| crystal | space group | system | method | remark | result |
|---|---|---|---|---|---|
| wurtzite Ga0.75Sc0.25N containing 16.7 at.% gadolinium relative to total cations | - | fully relaxed, single Ga28Sc12Gd8N48 SQS | r2SCAN+rVV10 | this method missed its lab check | high-frequency dielectric constant perpendicular to the c axis 6.08; high-frequency dielectric constant parallel to the c axis 6.20 |
| Hf3Ni4Ge4 | Immm, #71 | r2SCAN-optimized geometry with lattice parameters a < b < c | HSE06 hybrid DFT | - | ρλ along the a axis at constant λ 25.4 ×10⁻¹⁶ Ω m²; resistivity–mean free path product for transport along b, constant-λ approximation 37.1 ×10⁻¹⁶ Ω m²; (ρ₀λ)_c, constant mean free path 48.6 ×10⁻¹⁶ Ω m²; ρλ product (constant mean free path, from the direction-averaged conductivity) 34.5 ×10⁻¹⁶ Ω m² |
| bare TiN(100) | - | bis(cyclopentadienyl)ruthenium adsorbed on a full inhibitor layer of butanethiol (bound by BuSH → C4H9S* + ½ H2; 5.6 per nm²), 1.78 nm² cell | transition-state theory on r2SCAN+rVV10 | not checked against measurements; the reference layer relaxed to a lower form; with estimated vibrations | molecular desorption activation energy from the local Arrhenius slope at 250 °C 0.34 eV; log10 A (s⁻¹), molecular desorption, 250 °C 16.3; log10[k_des,mol (s⁻¹)] at 150 °C 12.2; log10[k_des,mol (s⁻¹)] at 250 °C 13.0 |
| the gas-phase dissociation YH(vinyl)2 → Y(vinyl)2 + H | - | - | CCSD(T)//ωB97X-D3(BJ) | not checked against measurements | BDE(0 K) 3.11 eV |
| wurtzite GaN | P63mc | Ge on N's site, charge -1, atom: N with 4 Ga at 1.91 to 1.97 Å, 3.3 Å from the defect | r2SCAN meta-GGA | - | ground-state q_Bader(N) -1.61 e; shift in the QTAIM atomic charge of N from its value in the defect-free crystal 0.00 e |
| reaction AlH(EtCp)* → AlH* + (EtCp)* on Al/Co-terminated CoAl(110) | - | - | harmonic transition-state theory on RPBE//rev-vdW-DF2 | may include the slab's own magnetism; no saddle, and the path may rise further | log₁₀ of the forward rate constant k_f (s⁻¹) at 200 °C 6.9; log₁₀ of the forward rate constant k_f (s⁻¹) at 300 °C 8.1; log₁₀ of the forward rate constant k_f (s⁻¹) at 400 °C 8.9; log₁₀(k_−1/s⁻¹), reverse step, per site with θ = 1 for each reacting adsorbate, T = 300 °C 3.6 |
| amorphous SiO2 with 4.1 OH per nm² | - | reaction O-H* + Ta(NMe2)5 → O-Ta(NMe2)4* + HNMe2 (Ta(NMe2)5 = pentakis(dimethylamido)tantalum) at a full inhibitor layer of (dimethylamino)trimethylsilane (bound by SiMe3(NMe2) + H* → SiC3H9* + C2H7N; 2.8 per nm²), 1.45 nm² cell, gas at 10 Pa | transition-state theory on optB88-vdW//r2SCAN+rVV10 | not checked against measurements; a higher saddle may lie on the way; one patch of a glass that a learned potential made; the slab has a lower form; with estimated vibrations | activation energy for reaction out of the adsorbed state from the Arrhenius equation at 250 °C 3.09 eV; log10[k(250 °C)/s⁻¹] for the adsorbed precursor state reacting -17.0; decadic logarithm of the reaction probability per incident molecule at 250 °C -31.9 |
| an adlayer of atomic Cl on Pt(111) | - | 1.29 nm² cell | rev-vdW-DF2 | the surface itself rearranges; lies above a mixture of thinner and denser layers in rev-vdW-DF2 | integral formation energy per adsorbate at 12.4 nm⁻², referred to gaseous Cl2 -0.69 eV |